Simulation summary

| Crystal | System | Functional | Remark | Result |
|---|---|---|---|---|
| a-InGaZnO4 | reaction Zn-O + NH3 → Zn-NH2 + H-O of one molecule with one Zn-O bond, at one 1.95 Å bond picked for a low transition state and for a low product, with the attacked Zn bonded to 4 O, and the leaving O to 2 Zn, 1 Ga and 1 In at angles of 90°, 104° and 157° to the bond, in the product | r²SCAN+rVV10 | a learned potential made the glass; other bonds change too; the attacked bond doesn't fully break | distance from the attacked Zn to the leaving O 2.09 Å; distance from the attacked Zn to the molecule's N 2.07 Å; distance from the molecule's N to the transferred H 3.82 Å; distance from the leaving O to the transferred H 1.03 Å |
| a-Zn2SiO4 | reaction Zn-O + HF → Zn-F + H-O of one molecule with one Zn-O bond, at a 2.05 Å Zn–O bond taken as representative, attacked Zn coordinated to 4 O, leaving O to 1 Si and 2 Zn at angles of 104° and 116° to the bond, FS | r²SCAN+rVV10 | a learned potential made the glass; other bonds change too | distance from the attacked Zn to the leaving O 2.60 Å; distance from the attacked Zn to the molecule's F 1.95 Å; distance from the molecule's F to the transferred H 2.08 Å; distance from the leaving O to the transferred H 1.02 Å |